Calculated properties

Compound, Space group, Case, Method, Remark, Result
Cu4Al2InGaO8, "C2/m, #12", -, SOGGA, -, hole mass (harmonic mean over directions) 1.069 m_e
In7GaP7Sb, Cm, "neutral In interstitial, 32-atom cell, from the pure elements", hybrid DFT (HSE06), doubtful: it includes the strain energy of another functional's geometry, defect formation energy 3.53 eV
AlIn8As9, "R3m, #160", far pair, hybrid DFT (HSE06), -, calculated widest gap near the Fermi level 0.656 eV; calculated gap between filled and empty levels 0.656 eV; interaction energy of the pair (negative for attraction) -0.053 eV
Rb2NiAs2(100), "Cmcm, #63", 13.5 Å film, BEEF-vdW, -, work function 2.80 eV
K2Sn3Te5, C2/m, -, SevenNet-l3i5+D3(BJ) (machine-learned potential), -, volume 35.0 Å³ per atom
Ca2Mg25Sc18Ru9, "Cm, #8", close pair, optPBE-vdW, doubtful: it includes the strain energy of another functional's geometry, interaction energy of the pair (negative for attraction) 0.324 eV
Ca6AuAg, "I4/mmm, #139", -, hybrid DFT (HSE06), -, density of states within about 0.4 eV of the Fermi level 0.732 states/eV per atom
Mg2Pt5Au, "Pbam, #55", "neutral missing Pt atom (site 2 of 3), 32-atom cell", DFT-PBEsol, -, density of states within about 0.4 eV of the Fermi level 0.727 states/eV per atom
Mg2Pt9Sb, P4/mmm, -, DFT (r2SCAN), -, density of states within about 0.4 eV of the Fermi level 0.591 states/eV per atom
Co2HfSi2, "I4/mmm, #139", "Ag substituting for Co, 1 in 10", DFT-PBEsol, -, substitution energy 2.54 eV
NiAg2Cu5, "Pmmm, #47", "neutral C in an interstitial position, 32-atom cell", r²SCAN+rVV10, -, density of states within about 0.4 eV of the Fermi level 0.348 states/eV per atom
SnPt3Se8, "P-3m1, #164", "neutral missing Pt atom (site 2 of 2), 36-atom cell", HSE06+D3(BJ), -, density of states within about 0.4 eV of the Fermi level 0.242 states/eV per atom
cubic pyrochlore calcium pyroniobate, -, "Cr substituting for Nb, 1 in 8", r²SCAN+rVV10, -, substitution energy 4.48 eV
VW8, "I4/mmm, #139", -, r²SCAN+rVV10, -, energy of formation -0.05 eV per atom
SrMg2Ir2, "I4/mmm, #139", -, DFT (LDA), doubtful: it includes the strain energy of another functional's geometry, energy of formation -0.17 eV per atom
Al6SO2Se6, Imm2, -, hybrid DFT (HSE06), -, calculated band gap 4.02 eV
NaTl2AlF6(110), "Fm-3m, #225", 8.8 Å film, hybrid DFT (HSE06), -, surface energy 0.30 J/m²
Sc2HfIr9, "P4/mmm, #123", "neutral antisite Ir on the Sc sublattice, 24-atom cell, from the pure elements", hybrid DFT (HSE06), doubtful: it includes the strain energy of another functional's geometry, defect formation energy 2.33 eV
HgSbP, "P3m1, #156", "S substituting for Sb, 1 in 9", MS0, -, substitution energy 0.87 eV
InAlPAs, "I212121, #24", "neutral missing Al atom, 32-atom cell, from the pure elements", r²SCAN+D3(BJ)-ATM, doubtful: it includes the strain energy of another functional's geometry, defect formation energy 5.03 eV
W3B2(101), "P4/mbm, #127", 7.0 Å film, DFT-PBEsol, -, density of states within about 0.2 eV of the Fermi level 0.601 states/eV per atom
Nb3In, Pm-3n, "Hg substituting for In, 1 in 8", WC, -, density of states within about 0.4 eV of the Fermi level 1.326 states/eV per atom
BaSnZnSb2, Cc, "neutral Sn-on-Zn antisite, 30-atom cell", AM05, -, density of states within about 0.4 eV of the Fermi level 0.237 states/eV per atom
Hf2ZrC3, "P-1, #2", "W substituting for Zr, 1 in 4", DFT (r2SCAN), -, lattice constant a 3.273 Å; lattice constant b 5.667 Å; lattice constant c 8.657 Å; mean distance from the doped site to its 6 nearest neighbours 2.248 Å; change in volume per atom -2.342 %
SiGe5N8, "Pm, #6", "neutral antisite Si on the Ge sublattice (site 5 of 5), 28-atom cell", HSEsol, -, calculated widest gap near the Fermi level 4.066 eV; calculated gap between filled and empty levels 4.066 eV
InGaSTe, "P-6m2, #187", "I substituting for Te, 1 in 8", r²SCAN+D3(BJ), -, lattice constant a 3.940 Å; lattice constant c 16.79 Å; mean distance from the doped site to its 3 nearest neighbours 2.955 Å; change in volume per atom -0.309 %
BaSr2Ag6, "P6/mmm, #191", -, PET-OMat-S (machine-learned potential), -, volume 28.5 Å³ per atom
Ni5Cu(110), "P4/mmm, #123", 6.9 Å film, hybrid DFT (HSE06), -, calculated band gap 0.00 eV
KSrBrI2, Cmcm, "neutral K-on-Sr antisite, 30-atom cell, from the pure elements", DFT (r2SCAN), -, defect formation energy 3.59 eV
SrZnBi2, "I4/mmm, #139", -, hybrid DFT (HSE06), doubtful, density of states within about 0.4 eV of the Fermi level 0.135 states/eV per atom
thallium tetrafluoroaluminate, "C2/c, #15", "neutral missing F atom (2-fold site), 24-atom cell, from the pure elements", r²SCAN+rVV10, -, defect formation energy 7.17 eV
CrMn2Pt, "P4/mmm, #123", "neutral missing Pt atom, 32-atom cell", DFT (r2SCAN), -, mean outward shift of the defect site's first shell of neighbours 0.021 Å; largest shift of a host atom 0.047 Å